DFT results

1. HgZn₄Se₃Te₂ in R3m, No. 160: HISS computed electronic band gap 0.75 eV
2. Cd2SnPbGe2P2As2 in P1, +1.6% biaxial strain in the (100) plane: MACE-MPA-0 (machine-learned potential) (remark: without LO-TO splitting) top zone-centre optical mode 282 1/cm
3. Sr2CaO3 in P-3m1, -1% biaxial strain in the (0001) plane: rSCAN computed electronic band gap 3.79 eV
4. Cd₂Zn₄SeTe₅ in P3m1, No. 156: DFT-PBEsol (remark: doubtful: the gap is so narrow that the bands may be inverted) average electron effective mass 0.07 m_0
5. IrCu2Zn in I4/mmm: DFT-HSE06 computed electronic band gap 0.00 eV
6. TaAu in P2₁/m, No. 11, in the VAu lattice: DFT-PBEsol (remark: without LO-TO splitting) top zone-centre optical mode 236 1/cm
7. MgZnSi2Sb3P in P1, +0.8% uniaxial strain along [001]: DFT-PBEsol computed electronic band gap 0.59 eV
8. NbOIBr2 in C2: rVV10 directionally averaged hole effective mass (harmonic mean) 1.777 m_0, shear modulus (VRH average) 11.82 GPa, E_Hill 29.65 GPa, VRH Poisson's ratio 0.255
9. ReWSe₃Te in P3m1, No. 156: r2SCAN+D3(BJ)-ATM E_f -0.28 eV per atom
10. La2AlPtGe2 in Pc: DFT-HSE06 E_f -1.02 eV per atom
11. Li₂CuAsS₄ in I4̄2m, No. 121: r2SCAN+D3(BJ) (remark: doubtful: it includes the strain energy of another functional's geometry) E_f -0.77 eV per atom
12. NiAgCu₃ in Imm2, No. 44, +3% biaxial strain in (001), no Poisson relaxation: EAM (force field) (remark: without LO-TO splitting) top zone-centre optical mode 229 1/cm
13. InGa₂Al₃Sb₆ in P3m1, No. 156, at p = 4 GPa: DFT-HSE06 relative volume change -6.327 %
14. B2 titanium aluminide in Pm3̄m, No. 221: DFT-r2SCAN (remark: without LO-TO splitting) top zone-centre optical mode 330 1/cm
15. 2H-silicon carbide, +1.5% biaxial strain in (112̄0), no Poisson relaxation: DFT-r2SCAN E_strain 8.429 meV atom⁻¹, average in-plane normal stress (+ tensile, − compressive) 8.548 GPa
16. YCd₂PO₆ in R3̄, No. 148: DFT-r2SCAN static dielectric constant ε_0 28.0
17. Li₃TaSSe₃ in R3m, No. 160: DFT-PBEsol C33 14.87 GPa, C44 10.11 GPa, VRH Poisson's ratio 0.267, longitudinal wave velocity of the polycrystalline aggregate 2.313 km s⁻¹, polycrystalline shear wave velocity 1.304 km s⁻¹, θ_D from elastic constants 140.2 K
18. V (vanadium) in Pm3̄n, No. 223: vdW-DF3-opt2 density of states within about 0.4 eV of the Fermi energy 1.428 states/eV per atom
19. Si₃CGe₂ in I4̄m2, No. 119: r2SCAN+rVV10 mean atomic volume 17.0 Å³/atom
20. Sc₂PdCu in P4/mmm, No. 123: DFT-PBEsol (remark: doubtful) electrical resistivity at 300 K 17.9 μΩ-cm
21. Cs2Rb2HFBr2 in P2/m: DFT-PBEsol mean electronic dielectric constant ε_∞ 2.716, directionally averaged long-wavelength refractive index 1.648
22. LaPtGe₂Sn in I4mm, No. 107: AM05 density of states within about 0.2 eV of the Fermi energy 0.281 states/eV per atom
23. CoNiCuGa₂ in P3m1, No. 156: LAK mean atomic volume 13.7 Å³/atom
24. Rb₂NaP in P6₃/mmc, No. 194, (0001) plane strained biaxially by -1.5%: DFT-r2SCAN E_strain 1.768 meV atom⁻¹, average in-plane normal stress (+ tensile, − compressive) -0.565 GPa
25. LaAuN in P4/nmm, No. 129: DFT-PBEsol C33 217.4 GPa, C44 53.60 GPa, Drude plasma energy ħω_p averaged over directions 4.178 eV, intraband plasma energy for polarisation parallel to the basal plane 3.769 eV, free-carrier plasma energy in the c direction 4.894 eV, orientationally averaged ρλ figure of merit 17.63 10⁻¹⁶ Ω m²
26. CsKAg₂O₄ in C2, No. 5: r2SCAN+D3(BJ) lowest zone-center optical phonon frequency (negative if imaginary) 56.46 1/cm, mean electronic dielectric constant ε_∞ 3.742, directionally averaged long-wavelength refractive index 1.935
27. NiPdAg₄ in Pmmm, No. 47: DFT-PBEsol (remark: without LO-TO splitting) top zone-centre optical mode 205 1/cm
28. Hg₆S₃Se₂Te in P3m1, No. 156: Stillinger-Weber (force field) C44 17.96 GPa, VRH Poisson's ratio 0.348, longitudinal wave velocity of the polycrystalline aggregate 3.189 km s⁻¹, polycrystalline shear wave velocity 1.538 km s⁻¹, θ_D from elastic constants 170.8 K
29. PdRuF₆ in R3̄, No. 148: DFT-PBEsol compression modulus 37 GPa
30. WC-type hafnium monosulfide, (112̄0) plane strained biaxially by -2.4%: BLYP density of states within about 0.2 eV of the Fermi energy 0.073 states/eV per atom, E_strain 16.48 meV atom⁻¹, average in-plane normal stress (+ tensile, − compressive) -6.251 GPa
31. MoFe₃Si₂ in P4/mmm, No. 123, +1.6% [001] uniaxial strain, lateral dimensions fixed: HISS computed electronic band gap 0.00 eV
32. LaYP₂ in P4/mmm, No. 123: DFT-HSE06 computed electronic band gap 0.00 eV